Calculated properties

At the r2SCAN level, LiCu2Ge (space group Fm-3m) shows a mean Bader charge (Li) of 0.85 e, a mean Bader charge (Cu) of -0.18 e and a mean Bader charge (Ge) of -0.48 e.